Simulation summary

crystal; symmetry; system; method; V/N [A^3/atom]
InGaTe₂; I222; (100)-plane biaxial strain: +2%; PET-OMat-S (machine-learned potential); 32.2
CSiO₄; P3̄m1; -; MACE-MPA-0+D3(BJ) (machine-learned potential); 13.7
TiSiC2; P3m1; -1% biaxial strain in the (0001) plane; DFT (r2SCAN); 11.6
D022 vanadium trialuminide; -; (001)-plane biaxial strain: +3.6%; r²SCAN+rVV10; 15.2
ScInO₃; R32; (0001)-plane biaxial strain: +1%; SevenNet-0 (machine-learned potential); 12.8
CuPt-ordered GaAlAs2; R3m; -; PET-OMat-S (machine-learned potential); 23.7
InCuO; Aem2; -; MACE-MPA-0 (machine-learned potential); 17.4
TiMoCo₄; F4̄3m; -; PET-OMat-S (machine-learned potential); 12.1
Ti₄Al₂CN; P3̄m1; (0001)-plane biaxial strain: +0.75%; DFT (PBE); 13.8
Ir₂Pd; I4/mmm; (001)-plane biaxial strain: -1.6%; SCAN; 13.8
Ta₃NbN₄O₄; Cm; (001)-plane biaxial strain: +2%; DFT (PBEsol); 13.8
MgFBr; P63/mmc; -1.2% uniaxial strain along [1-100]; DFT (r2SCAN); 22.9